Computed values

| crystal | symmetry | case | theory | remark | result |
|---|---|---|---|---|---|
| MgCo2O3 | Immm | - | BEEF-vdW | not the ground state | magnetic moment 1.0 μB per atom |
| RaBe2P2 | I4/mmm | (100) surface, 11.3 Å film | DFT-r2SCAN | - | electron affinity χ 3.2 eV |
| Rb2VCl3F | Immm | - | DFT-PBEsol | not the ground state; without LO-TO splitting | maximum zone-center phonon frequency (no LO-TO splitting) 339 cm⁻¹ |
| BiLa3Se2 | P-3m1, trigonal | - | SevenNet-l3i5 (machine-learned potential) | - | lowest optical phonon frequency at Γ (imaginary shown as negative) 64.08 cm⁻¹ |
| HCdOF | - | (010)-oriented slab, ca. 11 Å thick, in the ordered crystal's own setting | N12-SX | - | electron affinity χ 3.9 eV |
| CrV3 | Immm, orthorhombic | (010)-oriented surface, slab thickness = 4.1 Å | TM | doubtful: it includes the strain energy of another functional's geometry | surface formation energy 3.2 J/m^2 |
| Pb3SnSSe3 | Amm2 | neutral Sn vacancy, 32-atom cell, from the pure elements | MS-PBEl | doubtful: it includes the strain energy of another functional's geometry | E_f 1.1 eV |
| Cr4Mo3V2 | P-3m1, trigonal | - | DFT-r2SCAN | - | calculated VBM–CBM gap 0.0 eV |
| Mo3S5Te | - | sheet | DFT-HSE06 | doubtful | electron affinity χ 3.5 eV |
| Cu4NiCo7 | P3m1, trigonal | substitutional Pt impurity at the Co site (site 5 of 7), 14.3% Pt substitution | DFT (LDA) | - | average DOS within approximately ±0.4 eV of the Fermi level 0.934 states/eV per atom; spin polarization around the Fermi energy -37.40 %; total magnetic moment per cell 9.752 Bohr magnetons; largest atomic spin magnetic moment 1.634 Bohr magnetons |
| scheelite-type strontium tungsten oxide | - | substitutional Mn impurity at the W site, site fraction 1/8 | HLE16 | - | total magnetic moment per cell 1.003 Bohr magnetons; largest atomic spin magnetic moment 1.208 Bohr magnetons |
| La8SnBi4Te3 | R-3m | Sb substituting for Bi (site 1 of 2), 1 in 8 | DFT-r2SCAN | - | substitution energy E_sub -0.4 eV |
| BiAg4Sr2Sb3 | C222, orthorhombic | substitutional Ga impurity at the Sb site (4-fold site), site fraction 1/9 | optB88-vdW | - | average DOS within approximately ±0.4 eV of the Fermi level 0.281 states/eV per atom |
| Ti4HfN4 | I4/m, tetragonal | neutral native Ti interstitial, supercell of 36 atoms | OFR2 | - | average DOS within approximately ±0.4 eV of the Fermi level 0.487 states/eV per atom |
| Ga2ZnSe3Te | C2, monoclinic | - | DFT-HSE06 | - | mean atomic volume 26 Å^3/atom |
| Sc2PdSi2 | P4/mbm | (100) surface, 12.6 Å film | DFT-r2SCAN | - | average DOS within approximately ±0.2 eV of the Fermi level 0.595 states/eV per atom |
| Sn6AgBa | P4/mmm, tetragonal | - | PET-MAD-S 1.6 (machine-learned potential) | - | mean atomic volume 30 Å^3/atom |
| Mg4LaY | F-43m | Ca substituting for Y, 1 in 8 | DFT-r2SCAN | - | average DOS within approximately ±0.4 eV of the Fermi level 0.897 states/eV per atom |
| RhPt2Ni2Al5 | - | (110) film, about 8 Å thick (on the ordered crystal's own axes), with Ir for the outermost Pt | DFT-PBEsol | - | calculated VBM–CBM gap 0.0 eV |
| Pt5RhY2 | Pbam, orthorhombic | neutral Pt vacancy (site 2 of 3), supercell of 32 atoms | BLYP | - | average DOS within approximately ±0.4 eV of the Fermi level 0.770 states/eV per atom |
| ordered CaS0.8Se0.2 | C2/m, monoclinic | (010)-oriented surface, slab thickness = 8.0 Å | HSE12s | - | calculated VBM–CBM gap 3.2 eV |
| L12 NiFe3 | Pm-3m, cubic | (111)-oriented surface, slab thickness = 6.0 Å | WC | - | magnetic moment 2.1 μB per atom |
| VSe (vanadium(II) selenide) | Cmcm, orthorhombic | substitutional Na impurity at the vanadium site, site fraction 1/16 | DFT-r2SCAN | - | substitution energy E_sub 0.0 eV |
| Zn4Ag3Rh | P4/mmm, tetragonal | (110)-oriented surface, slab thickness = 10.8 Å | HISS | doubtful | average DOS within approximately ±0.2 eV of the Fermi level 0.247 states/eV per atom |